{"formula": "NH2-terminated α-cristobalite SiO2(101) (4.9 NH2/nm²)", "case": "band of the symmetric N-H stretch of weakly hydrogen-bonded NH2 bonded to Hf and Si (one mode per cell) at the reacting site after the step N-H* + HfCl4 → N-HfCl3* + HCl, 1.6 nm² cell", "xc": "rev-vdW-DF2", "remark": "such values missed their lab check in r2SCAN+rVV10; one of several forms of this termination; the product may have lower forms", "harmonic wavenumber [cm-1]": 3256}